First-principles data

MnSc3O7 [P21]; r2SCAN+U; max. atomic-sphere spin moment ms: 2.55 μ_B
CsNpF5 [C2/c]; r2SCAN+U; max. atomic-sphere spin moment ms: 2.53 μ_B; mean spin-splitting energy over the uppermost 1 eV of the occupied bands: 0.000 eV; average spin splitting in the lowest 1 eV of unoccupied states: 0.00 eV; stabilization energy of the best altermagnetic state over the best competing magnetic state: 0.0 meV per magnetic atom
Y4Mg5Co2 [P2/m]; r2SCAN; max. atomic-sphere spin moment ms: 1.32 μ_B
ScMnRhSi2 [I-4m2]; r2SCAN; max. atomic-sphere spin moment ms: 3.24 μ_B
AgMgF6 [P-31c]; r2SCAN; max. atomic-sphere spin moment ms: 0.40 μ_B; mean spin-splitting energy over the uppermost 1 eV of the occupied bands: 0.032 eV; average spin splitting in the lowest 1 eV of unoccupied states: 0.020 eV
Ti6In2Si [P-62m]; r2SCAN; max. atomic-sphere spin moment ms: 0.98 μ_B
Mn6Fe2Co [P21/m]; r2SCAN; max. atomic-sphere spin moment ms: 3.57 μ_B
RbCrF4 [C2/c]; r2SCAN+U; max. atomic-sphere spin moment ms: 2.37 μ_B; mean spin-splitting energy over the uppermost 1 eV of the occupied bands: 0.003 eV; average spin splitting in the lowest 1 eV of unoccupied states: 0.005 eV; stabilization energy of the best altermagnetic state over the best competing magnetic state: 0.1 meV per magnetic atom
CaPdScO4 [C2/c]; r2SCAN; max. atomic-sphere spin moment ms: 0.44 μ_B; mean spin-splitting energy over the uppermost 1 eV of the occupied bands: 0.043 eV; average spin splitting in the lowest 1 eV of unoccupied states: 0.050 eV; stabilization energy of the best altermagnetic state over the best competing magnetic state: -3.3 meV per magnetic atom
MnSn2 [I4/mcm]; r2SCAN; max. atomic-sphere spin moment ms: 3.58 μ_B; vs expt.: ordered moment = 2.36 μB (CuAl2 (C16) type, for Mn, 77 K, neutron diffraction)
V2CrGa [P4/mmm]; r2SCAN; max. atomic-sphere spin moment ms: 1.54 μ_B
Gd2NF3 [C2/m]; r2SCAN; max. atomic-sphere spin moment ms: 6.85 μ_B